Calculated properties

Within GAM, Ca3RuO6 (calcium ruthenium oxide) (No. 12) (on the lattice of Ba3RuO6) is found to have a net moment of 0.20 μB per atom. Within r²SCAN+D3(BJ), Ti2HfS4Se2 (No. 8) (at 2 GPa) is found to have a volume of 20.1 Å³ per atom.